DFT results

compound	theory	remark	energy of substitutional H above the most favourable H configuration there [eV]	excess energy of H on an interstitial site over the most favorable H configuration there [eV]
H diffusion in bulk fcc Rh	DFT (PBEsol)	the same calculation in r2SCAN missed its lab check	1.60	0.00